- Al₄Mn₅Ta [P4/mmm]: r2SCAN (remark: doubtful: the cells may be in different spin or electronic states, so their differences needn't come from the stated change) N(E) within ~0.4 eV of EF 0.602 states/eV per atom, spin polarisation in the vicinity of the Fermi level -41.65 %
- GaHf₂N [R3̄m]: MS-B86bl N(E) within ~0.4 eV of EF 0.336 states/eV per atom